Computed values

Calculations on electrons in MgSn2O5 (Cmcm) with r²SCAN + spin-orbit coupling yield a Seebeck coefficient at 300 K (doping 1e+18 per cm³) of -338 μV/K, a Seebeck coefficient at 300 K (doping 1e+19 per cm³) of -156 μV/K and a Seebeck coefficient at 300 K (doping 1e+20 per cm³) of -43 μV/K. With HSE06 + spin-orbit coupling, we obtain for mobile electrons in Ag₃SeO₃F₃ (R3, No. 146) a Seebeck coefficient at 300 K (doping 1e+18 per cm³) of -374 μV/K, a Seebeck coefficient at 300 K (doping 1e+19 per cm³) of -184 μV/K and a Seebeck coefficient at 300 K (doping 1e+20 per cm³) of -59 μV/K. Calculations on holes in MgSnAsP (Cc) with HSE06 + spin-orbit coupling yield a Seebeck coefficient at 300 K (doping 1e+18 per cm³) of 438 μV/K, a Seebeck coefficient at 300 K (doping 1e+19 per cm³) of 256 μV/K, a Seebeck coefficient at 300 K (doping 1e+20 per cm³) of 130 μV/K and a Seebeck coefficient at 300 K (doping 1e+21 per cm³) of 54 μV/K. Calculations on mobile electrons in BaBiO₅As (P1̄, No. 2) with r²SCAN + spin-orbit coupling yield a Seebeck coefficient at 300 K (doping 1e+18 per cm³) of -570 μV/K, a Seebeck coefficient at 300 K (doping 1e+19 per cm³) of -374 μV/K, a Seebeck coefficient at 300 K (doping 1e+20 per cm³) of -197 μV/K and a Seebeck coefficient at 300 K (doping 1e+21 per cm³) of -74 μV/K. With r²SCAN + spin-orbit coupling, we obtain for p-type carriers in U₂SiO₈·2H₂O (Fddd, No. 70) a Seebeck coefficient at 300 K (doping 1e+18 per cm³) of 577 μV/K, a Seebeck coefficient at 300 K (doping 1e+19 per cm³) of 380 μV/K, a Seebeck coefficient at 300 K (doping 1e+20 per cm³) of 192 μV/K and a Seebeck coefficient at 300 K (doping 1e+21 per cm³) of 60 μV/K. Calculations on mobile electrons in PtGeS (Pca2₁, No. 29) with HSE06 + spin-orbit coupling yield a Seebeck coefficient at 300 K (doping 1e+18 per cm³) of -403 μV/K, a Seebeck coefficient at 300 K (doping 1e+19 per cm³) of -224 μV/K, a Seebeck coefficient at 300 K (doping 1e+20 per cm³) of -90 μV/K and a Seebeck coefficient at 300 K (doping 1e+21 per cm³) of -35 μV/K. With r²SCAN + spin-orbit coupling, we obtain for p-type carriers in Ta₂Sr₄O₉ (P6₃/m, No. 176) (remark: The holes are so heavy that they may hop rather than move in bands, which the calculation assumes) a Seebeck coefficient at 300 K (doping 1e+18 per cm³) of 756 μV/K, a Seebeck coefficient at 300 K (doping 1e+19 per cm³) of 558 μV/K, a Seebeck coefficient at 300 K (doping 1e+20 per cm³) of 359 μV/K and a Seebeck coefficient at 300 K (doping 1e+21 per cm³) of 161 μV/K. Calculations on holes in BaGeSi3O9 (P-6c2) with HSE06 + spin-orbit coupling yield a Seebeck coefficient at 300 K (doping 1e+18 per cm³) of 693 μV/K, a Seebeck coefficient at 300 K (doping 1e+19 per cm³) of 495 μV/K, a Seebeck coefficient at 300 K (doping 1e+20 per cm³) of 296 μV/K and a Seebeck coefficient at 300 K (doping 1e+21 per cm³) of 106 μV/K. Calculations on p-type carriers in C₆H₁₂Cl₂GeSe₂ (Cmc2₁, No. 36) with r²SCAN + spin-orbit coupling yield a Seebeck coefficient at 300 K (doping 1e+18 per cm³) of 663 μV/K, a Seebeck coefficient at 300 K (doping 1e+19 per cm³) of 465 μV/K, a Seebeck coefficient at 300 K (doping 1e+20 per cm³) of 268 μV/K and a Seebeck coefficient at 300 K (doping 1e+21 per cm³) of 71 μV/K. With r²SCAN + spin-orbit coupling, we obtain for p-type carriers in Li₂BF₅ (I4₁/amd, No. 141) (remark: The holes are so heavy that they may hop rather than move in bands, which the calculation assumes) a Seebeck coefficient at 300 K (doping 1e+18 per cm³) of 877 μV/K, a Seebeck coefficient at 300 K (doping 1e+19 per cm³) of 678 μV/K, a Seebeck coefficient at 300 K (doping 1e+20 per cm³) of 480 μV/K and a Seebeck coefficient at 300 K (doping 1e+21 per cm³) of 281 μV/K. Calculations on holes in SnTaO3 (C2) with HSE06 + spin-orbit coupling yield a Seebeck coefficient at 300 K (doping 1e+18 per cm³) of 29 μV/K, a Seebeck coefficient at 300 K (doping 1e+19 per cm³) of 145 μV/K, a Seebeck coefficient at 300 K (doping 1e+20 per cm³) of 51 μV/K and a Seebeck coefficient at 300 K (doping 1e+21 per cm³) of 21 μV/K. Calculations on holes in Cu2ZnO4 (I41/amd) with r²SCAN + spin-orbit coupling (remark: The undoped crystal's own electrons and holes change the coefficient by 10 μV/K or more up to 10¹⁹ per cm³ at 600 K and up to 10²⁰ at 900 K, and the second set's often at heavier doping and lower temperature too. Those values, of which some even have their sign reversed, hang on the gap, and on giving electrons and holes the same relaxation time. r2SCAN usually makes a gap too narrow. HSE06 gives these bands a gap of 2.26 eV) yield a Seebeck coefficient at 300 K (doping 1e+18 per cm³) of 807 μV/K, a Seebeck coefficient at 300 K (doping 1e+19 per cm³) of 609 μV/K, a Seebeck coefficient at 300 K (doping 1e+20 per cm³) of 411 μV/K and a Seebeck coefficient at 300 K (doping 1e+21 per cm³) of 215 μV/K. With HSE06 + spin-orbit coupling, we obtain for electrons in In2Se3 (Cc) a Seebeck coefficient at 300 K (doping 1e+18 per cm³) of -257 μV/K, a Seebeck coefficient at 300 K (doping 1e+19 per cm³) of -96 μV/K and a Seebeck coefficient at 300 K (doping 1e+20 per cm³) of -26 μV/K. With HSE06 + spin-orbit coupling, we obtain for p-type carriers in Ta₂MgO₆ (P4₂/mnm, No. 136) a Seebeck coefficient at 300 K (doping 1e+18 per cm³) of 574 μV/K, a Seebeck coefficient at 300 K (doping 1e+19 per cm³) of 376 μV/K, a Seebeck coefficient at 300 K (doping 1e+20 per cm³) of 188 μV/K and a Seebeck coefficient at 300 K (doping 1e+21 per cm³) of 52 μV/K. Calculations on mobile electrons in Al₂Cu₂Se₃S (C2, No. 5) with r²SCAN + spin-orbit coupling yield a Seebeck coefficient at 300 K (doping 1e+18 per cm³) of -277 μV/K, a Seebeck coefficient at 300 K (doping 1e+19 per cm³) of -110 μV/K and a Seebeck coefficient at 300 K (doping 1e+20 per cm³) of -31 μV/K. With r²SCAN + spin-orbit coupling, we obtain for mobile electrons in ZnBiF₅ (C2/c, No. 15) a Seebeck coefficient at 300 K (doping 1e+18 per cm³) of -579 μV/K, a Seebeck coefficient at 300 K (doping 1e+19 per cm³) of -381 μV/K, a Seebeck coefficient at 300 K (doping 1e+20 per cm³) of -193 μV/K and a Seebeck coefficient at 300 K (doping 1e+21 per cm³) of -59 μV/K. With r²SCAN + spin-orbit coupling, we obtain for p-type carriers in GaCaN (P4/nmm, No. 129) (remark: The undoped crystal's own electrons and holes change the coefficient by 10 μV/K or more up to 10²¹ per cm³ at 300 K, up to 10²¹ at 600 K and up to 10²¹ at 900 K, and the second set's often at heavier doping and lower temperature too. Those values, of which some even have their sign reversed, hang on the overlap, and on giving electrons and holes the same relaxation time. r2SCAN can close a real gap. HSE06 gives these bands no gap) a Seebeck coefficient at 300 K (doping 1e+18 per cm³) of -6 μV/K, a Seebeck coefficient at 300 K (doping 1e+19 per cm³) of -6 μV/K, a Seebeck coefficient at 300 K (doping 1e+20 per cm³) of -6 μV/K and a Seebeck coefficient at 300 K (doping 1e+21 per cm³) of -6 μV/K. Calculations on mobile electrons in TaSiAs (P4/nmm, No. 129) with r²SCAN + spin-orbit coupling (remark: The undoped crystal's own electrons and holes change the coefficient by 10 μV/K or more up to 10²¹ per cm³ at 300 K, up to 10²¹ at 600 K and up to 10²¹ at 900 K, and the second set's often at heavier doping and lower temperature too. Those values, of which some even have their sign reversed, hang on the overlap, and on giving electrons and holes the same relaxation time. r2SCAN can close a real gap. HSE06 gives these bands no gap) yield a Seebeck coefficient at 300 K (doping 1e+18 per cm³) of 4 μV/K, a Seebeck coefficient at 300 K (doping 1e+19 per cm³) of 4 μV/K, a Seebeck coefficient at 300 K (doping 1e+20 per cm³) of 2 μV/K and a Seebeck coefficient at 300 K (doping 1e+21 per cm³) of -22 μV/K. Calculations on holes in BaRh2Ge2 (I4/mmm) with HSE06 + spin-orbit coupling yield a Seebeck coefficient at 300 K (doping 1e+18 per cm³) of 1 μV/K, a Seebeck coefficient at 300 K (doping 1e+19 per cm³) of 1 μV/K, a Seebeck coefficient at 300 K (doping 1e+20 per cm³) of 1 μV/K and a Seebeck coefficient at 300 K (doping 1e+21 per cm³) of 2 μV/K. Calculations on electrons in C3H10CaCl2N2O4 (P-1) with r²SCAN + spin-orbit coupling (remark: The electrons are so heavy that they may hop rather than move in bands, which the calculation assumes) yield a Seebeck coefficient at 300 K (doping 1e+18 per cm³) of -699 μV/K, a Seebeck coefficient at 300 K (doping 1e+19 per cm³) of -500 μV/K, a Seebeck coefficient at 300 K (doping 1e+20 per cm³) of -303 μV/K and a Seebeck coefficient at 300 K (doping 1e+21 per cm³) of -108 μV/K. With HSE06 + spin-orbit coupling, we obtain for p-type carriers in In₂Ca₄N (I4₁/amd, No. 141) a Seebeck coefficient at 300 K (doping 1e+18 per cm³) of 6 μV/K, a Seebeck coefficient at 300 K (doping 1e+19 per cm³) of 6 μV/K, a Seebeck coefficient at 300 K (doping 1e+20 per cm³) of 6 μV/K and a Seebeck coefficient at 300 K (doping 1e+21 per cm³) of 10 μV/K. Calculations on mobile electrons in arsenopyrite-type RuSbTe with HSE06 + spin-orbit coupling yield a Seebeck coefficient at 300 K (doping 1e+18 per cm³) of -674 μV/K, a Seebeck coefficient at 300 K (doping 1e+19 per cm³) of -476 μV/K, a Seebeck coefficient at 300 K (doping 1e+20 per cm³) of -283 μV/K and a Seebeck coefficient at 300 K (doping 1e+21 per cm³) of -117 μV/K. With r²SCAN + spin-orbit coupling, we obtain for holes in Mg5Te4S (I-4m2) a Seebeck coefficient at 300 K (doping 1e+18 per cm³) of 484 μV/K, a Seebeck coefficient at 300 K (doping 1e+19 per cm³) of 294 μV/K, a Seebeck coefficient at 300 K (doping 1e+20 per cm³) of 147 μV/K and a Seebeck coefficient at 300 K (doping 1e+21 per cm³) of 57 μV/K. With r²SCAN + spin-orbit coupling, we obtain for p-type carriers in huntite-type DyAl₃B₄O₁₂ (remark: The holes are so heavy that they may hop rather than move in bands, which the calculation assumes) a Seebeck coefficient at 300 K (doping 1e+18 per cm³) of 805 μV/K, a Seebeck coefficient at 300 K (doping 1e+19 per cm³) of 606 μV/K, a Seebeck coefficient at 300 K (doping 1e+20 per cm³) of 408 μV/K and a Seebeck coefficient at 300 K (doping 1e+21 per cm³) of 206 μV/K. Calculations on holes in TiSn2O6 (P42/mnm) with r²SCAN + spin-orbit coupling yield a Seebeck coefficient at 300 K (doping 1e+18 per cm³) of 553 μV/K, a Seebeck coefficient at 300 K (doping 1e+19 per cm³) of 356 μV/K, a Seebeck coefficient at 300 K (doping 1e+20 per cm³) of 171 μV/K and a Seebeck coefficient at 300 K (doping 1e+21 per cm³) of 42 μV/K. Calculations on p-type carriers in K₄RuN₆O₁₂ (R3̄, No. 148) with r²SCAN + spin-orbit coupling (remark: The holes are so heavy that they may hop rather than move in bands, which the calculation assumes) yield a Seebeck coefficient at 300 K (doping 1e+18 per cm³) of 735 μV/K, a Seebeck coefficient at 300 K (doping 1e+19 per cm³) of 537 μV/K, a Seebeck coefficient at 300 K (doping 1e+20 per cm³) of 337 μV/K and a Seebeck coefficient at 300 K (doping 1e+21 per cm³) of 128 μV/K. With HSE06 + spin-orbit coupling, we obtain for mobile electrons in AlScSe₃ (Ama2, No. 40) a Seebeck coefficient at 300 K (doping 1e+18 per cm³) of -552 μV/K, a Seebeck coefficient at 300 K (doping 1e+19 per cm³) of -354 μV/K, a Seebeck coefficient at 300 K (doping 1e+20 per cm³) of -161 μV/K and a Seebeck coefficient at 300 K (doping 1e+21 per cm³) of -66 μV/K. Calculations on p-type carriers in Ca₃Ge₂P₄ (P2₁/c, No. 14) with HSE06 + spin-orbit coupling yield a Seebeck coefficient at 300 K (doping 1e+18 per cm³) of 436 μV/K, a Seebeck coefficient at 300 K (doping 1e+19 per cm³) of 243 μV/K, a Seebeck coefficient at 300 K (doping 1e+20 per cm³) of 84 μV/K and a Seebeck coefficient at 300 K (doping 1e+21 per cm³) of 40 μV/K. Calculations on mobile electrons in SmRbO₂ (R3̄m, No. 166) with HSE06 yield a Seebeck coefficient at 300 K (doping 1e+18 per cm³) of -528 μV/K, a Seebeck coefficient at 300 K (doping 1e+19 per cm³) of -332 μV/K, a Seebeck coefficient at 300 K (doping 1e+20 per cm³) of -150 μV/K and a Seebeck coefficient at 300 K (doping 1e+21 per cm³) of -40 μV/K. With HSE06 + spin-orbit coupling, we obtain for mobile electrons in Ca(HSeO₃)₂·H₂O (P1̄, No. 2) a Seebeck coefficient at 300 K (doping 1e+18 per cm³) of -592 μV/K, a Seebeck coefficient at 300 K (doping 1e+19 per cm³) of -394 μV/K, a Seebeck coefficient at 300 K (doping 1e+20 per cm³) of -200 μV/K and a Seebeck coefficient at 300 K (doping 1e+21 per cm³) of -56 μV/K. With r²SCAN + spin-orbit coupling, we obtain for mobile electrons in AgBi₃O₁₀P₂ (P1, No. 1) a Seebeck coefficient at 300 K (doping 1e+18 per cm³) of -606 μV/K, a Seebeck coefficient at 300 K (doping 1e+19 per cm³) of -408 μV/K, a Seebeck coefficient at 300 K (doping 1e+20 per cm³) of -218 μV/K and a Seebeck coefficient at 300 K (doping 1e+21 per cm³) of -67 μV/K. With HSE06 + spin-orbit coupling, we obtain for mobile electrons in Mg₃CaCs₄F₁₂ (R3̄m, No. 166) a Seebeck coefficient at 300 K (doping 1e+18 per cm³) of -390 μV/K, a Seebeck coefficient at 300 K (doping 1e+19 per cm³) of -201 μV/K and a Seebeck coefficient at 300 K (doping 1e+20 per cm³) of -62 μV/K.